Computed values

crystal  case  theory  remark  result
amorphous In-Zn oxide (In:Zn = 1:5)  Zn atom (bonded to 4 O at 1.94 to 2.06 Å), defect-free, quenched sample 3  HSE06 on r²SCAN geometries  such values missed their lab check; a learned potential made the glass  nuclear quadrupole coupling constant C_Q of ⁶⁷Zn 19.9 MHz
amorphous 1:3:2 indium-gallium-zinc oxide  Zn atom (bonded to 4 O; 2.81 Å from the defect) at an O vacancy (charge 0; the missing O was bonded to 2 Ga and 1 Zn; nearest metals Ga at 1.7 Å, Ga at 1.7 Å, Zn at 2.8 Å, Ga at 3.2 Å and Ga at 3.3 Å)  HSE06 on r²SCAN geometries  such values missed their lab check; a learned potential made the glass  nuclear quadrupole coupling constant C_Q of ⁶⁷Zn 36.1 MHz
InGaZnO₄ with an amorphous structure  Zn atom (bonded to 4 O; 3.91 Å from the defect) at interstitial H (charge -1; as H on metal; nearest metals In at 1.8 Å, In at 2.2 Å, Zn at 2.4 Å, Ga at 3.1 Å and Ga at 3.3 Å)  HSE06 on r²SCAN geometries  such values missed their lab check; a learned potential made the glass; usually not the lowest form at this charge; includes a lasting rearrangement of the glass  nuclear quadrupole coupling constant C_Q of ⁶⁷Zn 25.6 MHz
amorphous Ga-Zn-O with Ga:Zn = 1:2  Zn atom (bonded to 4 O and 1 H; to 4 O without the defect; 1.78 Å from the defect) at an O vacancy holding one H (charge +1; as H on metal; the missing O was bonded to 4 Zn; nearest metals Zn at 1.7 Å, Zn at 2.0 Å, Zn at 2.2 Å, Zn at 2.7 Å and Zn at 3.2 Å)  HSE06 on r²SCAN geometries  such values missed their lab check; a learned potential made the glass  nuclear quadrupole coupling constant C_Q of ⁶⁷Zn 19.1 MHz
amorphous Ga-Zn-O with Ga:Zn = 2:1  Zn atom (bonded to 4 O at 1.94 to 2.03 Å), defect-free, quenched sample 5  HSE06 on r²SCAN geometries  such values missed their lab check; a learned potential made the glass  nuclear quadrupole coupling constant C_Q of ⁶⁷Zn 11.2 MHz
amorphous 2:1:3 indium-gallium-zinc oxide  Zn atom (neighbours O at 1.91, 1.92, 2.11 and 2.13 Å; nearest metal Ga at 2.88 Å; 3.93 Å from the defect) at an O vacancy (charge +2; the missing O was bonded to 1 In, 1 Ga and 2 Zn; nearest metals Zn at 2.2 Å, Ga at 2.3 Å, Zn at 2.4 Å, In at 2.6 Å and Zn at 3.4 Å)  LAK on r²SCAN geometries  such values missed their lab check; a learned potential made the glass  nuclear quadrupole coupling constant C_Q of ⁶⁷Zn 32.3 MHz; EFG tensor asymmetry 0.56
amorphous In-Ga-Zn oxide (In:Ga:Zn = 1:3:6)  Zn atom (bonded to 3 O and 1 H; to 4 O without the defect; 1.85 Å from the defect) at interstitial H (charge -1; as H on metal; nearest metals Zn at 1.6 Å, Zn at 1.8 Å, Ga at 2.5 Å, Zn at 3.1 Å and In at 3.2 Å)  r²SCAN  such values missed their lab check; a learned potential made the glass; usually not the lowest form at this charge  nuclear quadrupole coupling constant C_Q of ⁶⁷Zn 24.4 MHz; EFG tensor asymmetry 0.82
amorphous 1:2:1 indium-gallium-zinc oxide  Zn atom (bonded to 4 O; 2.99 Å from the defect) at an O vacancy holding one H (charge +1; as H on metal; the missing O was bonded to 2 In and 1 Ga; nearest metals Ga at 1.9 Å, In at 2.3 Å, In at 2.3 Å, Zn at 3.0 Å and In at 3.7 Å)  r²SCAN  such values missed their lab check; a learned potential made the glass  nuclear quadrupole coupling constant C_Q of ⁶⁷Zn -23.1 MHz; EFG tensor asymmetry 0.43